Calculated properties

carbon on the nitrogen site near the interface of SiO2 on polar-face GaN, 3.9 Å into the GaN from interface 1, the Ga face, (0001), of GaN against SiO2 by r2SCAN (remark: one site in one model; shallow levels aren't counted) -> stable defect charge at EF − EV = 0, with EV that of GaN 0.00 e, thermodynamically stable charge state at EF = E_CBM in GaN -1 e
interstitial H atom near the interface of HfO2 with GaN(0001), 0.1 Å into the GaN from interface 2, the N face, (000-1), of GaN against HfO2, bonded to 1 N at charge +1, bonded to 3 Hf at charge -1 by HISS (remark: one site in one model; shallow levels aren't counted; includes a wider rearrangement of the stack) -> stable defect charge at EF − EV = 0, with EV that of GaN 1 e, thermodynamically stable charge state at EF = E_CBM in GaN -1 e
substitutional C on the N site near the interface of Al2O3 on GaN(0001), 1.5 Å into the GaN from interface 1, the Ga face, (0001), of GaN against Al2O3 by TASK (remark: one site in one model; shallow levels aren't counted) -> stable defect charge at EF − EV = 0, with EV that of GaN 0.00 e, thermodynamically stable charge state at EF = E_CBM in GaN -1 e
(V_O + 2H) defect near the interface of Al2SiO5 with the GaN(0001) substrate, 0.8 Å into the amorphous Al2SiO5 from interface 1, the Ga face, (0001), of GaN against Al2SiO5 by r2SCAN (remark: one site in one model; shallow levels aren't counted; the passivant doesn't stay bonded at the defect; its depth differs with its charge) -> stable defect charge at EF − EV = 0, with EV that of GaN 4 e, thermodynamically stable charge state at EF = E_CBM in GaN 2 e
Si on Ga's site with added H near the interface of Si3N4 on the polar faces of GaN, 3.3 Å into the GaN from interface 1, the Ga face, (0001), of GaN against Si3N4 by HSE06 (remark: one site in one model; shallow levels aren't counted; the passivant doesn't stay bonded at the defect; its depth differs with its charge) -> stable defect charge at EF − EV = 0, with EV that of GaN 2 e, thermodynamically stable charge state at EF = E_CBM in GaN 0.00 e